Calculated properties

Q: What does HSE give for InGaAl10N10As2 [P1] (remark: doubtful: it includes the strain energy of another functional's geometry)?
A: The energy relative to the composition-weighted average of GaAl5N5As and InAl5N5As in their Cm forms is -0.254 meV per atom.